compound & case & functional & remark & initial-state Al 2p BE shift vs. the perfect crystal (avg. of 2 atoms, 2.8 Å from defect center) [eV] & initial-state Al 2p BE shift vs. the perfect crystal (avg. of 3 atoms, 3.0 Å from defect center) [eV] \\
\hline
corundum (Al$_2$O$_3$) & $\mathrm{Ca_{Al}}$-$\mathrm{Si_{Al}}$, net charge 0 e & r²SCAN & such values missed their lab check, which had only other elements & 0.00 & 0.00 \\